- YSi2 (P6/mmm), +1.2% uniaxial strain along [1-100]: SCAN+rVV10 (remark: doubtful) strain energy per atom -3.353 meV per atom
- half-Heusler titanium cobalt antimonide, -3% uniaxial strain along [110], other dimensions held: rSCAN strain energy per atom 13.25 meV per atom, uniaxial stress σ (positive in tension) -8.533 GPa
- C3Ca3Se (P-6m2), -0.75% uniaxial strain along [0001]: rev-vdW-DF2 strain energy per atom 0.411 meV per atom, uniaxial stress σ (positive in tension) -0.968 GPa
- aluminum nitride (AlN), +1.5% shear strain between [0001] and [1-100]: GGA-PBEsol strain energy per atom 0.817 meV per atom, tangential stress 1.673 GPa
- indium tantalate (InTaO4) (Cmmm), +3% shear strain between [010] and [100]: r²SCAN+D3(BJ)-ATM strain energy per atom 1.006 meV per atom, tangential stress 0.879 GPa
- indium antimonide (InSb), +3.6% uniaxial strain along [110], other dimensions held: PET-MAD-S 1.6 (machine-learned potential) strain energy per atom 10.15 meV per atom, uniaxial stress σ (positive in tension) 2.566 GPa
- As4In2MgSn (I-42m), +1.5% biaxial strain in the (001) plane: r²SCAN strain energy per atom 2.772 meV per atom, half-trace of the in-plane stress tensor (compression negative) 1.039 GPa
- HI2K (I4/mcm), +3% biaxial strain in the (001) plane: PET-OMat-S (machine-learned potential) strain energy per atom 4.957 meV per atom, half-trace of the in-plane stress tensor (compression negative) 0.666 GPa
- ceria (CeO2), -1.5% biaxial strain in the (110) plane: GGA-PBEsol strain energy per atom 5.686 meV per atom, half-trace of the in-plane stress tensor (compression negative) -4.659 GPa
- PdPtS8Sn2 (P-1), +2.4% biaxial strain in the (100) plane: rev-vdW-DF2 strain energy per atom 12.02 meV per atom, half-trace of the in-plane stress tensor (compression negative) 3.718 GPa
- Cd2Pb2S3Te (Cm), +0.8% uniaxial strain along [010]: PET-MAD-S 1.6 (machine-learned potential) strain energy per atom 0.293 meV per atom, uniaxial stress σ (positive in tension) 0.443 GPa
- IrNaTe2 (P63/mmc), +1.5% biaxial strain in the (0001) plane, other dimensions held: GGA-PBEsol strain energy per atom 5.369 meV per atom, half-trace of the in-plane stress tensor (compression negative) 2.167 GPa
- AlGaO2 (R-3m), +1.2% uniaxial strain along [1-100]: PET-MAD-S 1.6 (machine-learned potential) strain energy per atom 1.582 meV per atom, uniaxial stress σ (positive in tension) 3.993 GPa
- Al2N4ScY (C2/m), +4.5% biaxial strain in the (001) plane, other dimensions held: r²SCAN strain energy per atom 62.42 meV per atom, half-trace of the in-plane stress tensor (compression negative) 18.87 GPa
- Cd2HgMg2SeTe4 (Cm), -2% biaxial strain in the (010) plane: GGA-PBEsol strain energy per atom 5.081 meV per atom, half-trace of the in-plane stress tensor (compression negative) -1.237 GPa
- indium nitride (InN) (F-43m), -3% biaxial strain in the (110) plane: GFN1-xTB (tight binding) strain energy per atom 12.77 meV per atom, half-trace of the in-plane stress tensor (compression negative) -4.019 GPa
- diiron silicide (Fe2Si) (P-3m1), +1% biaxial strain in the (0001) plane: r²SCAN (remark: doubtful) strain energy per atom 9.770 meV per atom, half-trace of the in-plane stress tensor (compression negative) -2.311 GPa
- MgZn4SeTe4 (Imm2), -2.4% uniaxial strain along [001]: MACE-MPA-0 (machine-learned potential) strain energy per atom 1.581 meV per atom, uniaxial stress σ (positive in tension) -0.691 GPa
- silver gallium selenide (AgGaSe2) (P-4m2), +2.4% uniaxial strain along [110]: MS0 strain energy per atom 0.571 meV per atom, uniaxial stress σ (positive in tension) 0.686 GPa
- Al4NP2Sb (P-4m2), +0.8% biaxial strain in the (110) plane: r²SCAN strain energy per atom 1.172 meV per atom, half-trace of the in-plane stress tensor (compression negative) 1.220 GPa
- Sr2CuO3 (Immm), +2% biaxial strain in the (010) plane: PET-OMAD-S (machine-learned potential) strain energy per atom 6.767 meV per atom, half-trace of the in-plane stress tensor (compression negative) 3.652 GPa
- FrO4Rb2Ta (I-42m), +2% biaxial strain in the (001) plane, other dimensions held: r²SCAN+D3(BJ)-ATM strain energy per atom 4.470 meV per atom, half-trace of the in-plane stress tensor (compression negative) 1.438 GPa
- cubic cadmium sulfide (F-43m), +1.5% uniaxial strain along [111]: r²SCAN strain energy per atom 1.092 meV per atom, uniaxial stress σ (positive in tension) 1.044 GPa
- cubic barium disilicide, +1.2% biaxial strain in the (001) plane: SOGGA strain energy per atom 1.944 meV per atom, half-trace of the in-plane stress tensor (compression negative) 1.105 GPa